Calculated properties

* O vacancy near the amorphous ZrO$_{2}$/amorphous Al$_{2}$O$_{3}$ interface, 0.1 Å into the amorphous Al2O3 from interface 1: HSE06 hybrid DFT (remark: one site in one model; the glass itself may hold the carrier; this method missed its lab check) (0/-1) charge transition level above the a-ZrO$_{2}$ VBM 4.66 eV